1. reduced-density amorphous InGaZnO4 (ρ = 5.24 g cm⁻³), O atom (neighbours Zn at 1.81 Å (which has 3 O), Ga at 1.84 Å (4 O), In at 2.07 Å (4 O); 2.31 Å from the defect) at an O vacancy (charge +2; the missing O was bonded to 2 In and 2 Zn; nearest metals In at 2.4 Å, Zn at 2.4 Å, Zn at 2.5 Å, In at 2.7 Å and Ga at 3.4 Å), broadened by 1 eV, energy scale aligned to the experimental peak of ZnO: LAK with a full core hole on r2SCAN geometries (remark: not checked against measurements; a learned potential made the glass) peak cross-section of the O K-edge absorption (1st of 3 peaks) 0.97 Mb, peak cross-section of the O K-edge absorption (2nd of 3 peaks) 1.11 Mb, peak cross-section of the O K-edge absorption (3rd of 3 peaks) 0.45 Mb
2. amorphous 1:1:2 indium-gallium-zinc oxide, O atom (neighbours Zn at 1.89 Å (which has 4 O), Zn at 2.04 Å (5 O), Zn at 2.09 Å (4 O), Zn at 2.10 Å (4 O)), undefected host, quenched structure no. 6, broadening width 1 eV, energies corrected to reproduce the experimental peak in ZnO: r2SCAN with half a core hole (remark: not checked against measurements; a learned potential made the glass) peak cross-section of the O K-edge absorption (1st of 2 peaks) 1.45 Mb, peak cross-section of the O K-edge absorption (2nd of 2 peaks) 0.47 Mb
3. a-InZnO (In:Zn = 5:1), O atom (neighbours Zn at 1.88 Å (which has 4 O), In at 2.02 Å (5 O), In at 2.08 Å (6 O); 3.49 Å from the defect) at an O vacancy (charge +2; the missing O was bonded to 4 In; nearest metals In at 2.3 Å, In at 2.7 Å, In at 2.7 Å, In at 2.9 Å and In at 3.5 Å), broadened by 1 eV, energy scale aligned to the experimental peak of ZnO: r2SCAN with half a core hole (remark: not checked against measurements; a learned potential made the glass; includes a lasting rearrangement of the glass) peak cross-section of the O K-edge absorption (1st of 5 peaks) 0.93 Mb, peak cross-section of the O K-edge absorption (2nd of 5 peaks) 0.73 Mb, peak cross-section of the O K-edge absorption (3rd of 5 peaks) 0.84 Mb, peak cross-section of the O K-edge absorption (4th of 5 peaks) 0.82 Mb, peak cross-section of the O K-edge absorption (5th of 5 peaks) 0.47 Mb